Simulation summary

- IrNiCoCu [P3m1]: PBEsol calculated band gap 0.00 eV
- CrMgH$_{6}$ [R$\bar{3}$]: PBEsol+SOC calculated band gap 0.00 eV
- AgAuB2S4 [I-4]: HSE12 calculated band gap 2.98 eV
- Al$_{6}$Ag$_{2}$CoRu [P3m1], -3.6% biaxial strain in the (10-10) plane, other dimensions held: HSEsol+SOC calculated band gap 0.00 eV